DFT results

- Ge(100)-(2×1), with one H on each dimer atom, after replacing 0.8 H per nm² by Cl, reaction H(surface) + 1/2 Cl2(g) → Cl(surface) + 1/2 H2(g), 1.28 nm² cell: HSE06//r2SCAN+rVV10 (remark: r2SCAN+rVV10 missed its lab check on metals) mean reaction energy (from zero up to this coverage) -1.50 eV
- Si(100)-p(2×2) + 8.5 I/nm², adsorbed on the bare buckled-dimer surface, reaction 1/2 I2(g) → I(surface), lateral cell area of 1.18 nm²: RPA@PBEsol//r2SCAN+rVV10 (remark: r2SCAN+rVV10 missed its lab check on metals; a rebuilt layer, which a real surface needn't reach) mean reaction energy (from zero up to this coverage) -1.35 eV
- bare Rh(100) following hydrogen adsorption, 3.5 × 10¹⁴ cm⁻² H added, reaction 1/2 H2(g) → H(surface), lateral cell area of 1.15 nm²: rev-vdW-DF2//r2SCAN+rVV10 (remark: r2SCAN+rVV10 missed its lab check) mean reaction energy (from zero up to this coverage) -0.52 eV, mean reaction energy (from 0.9 per nm² up to this coverage) -0.52 eV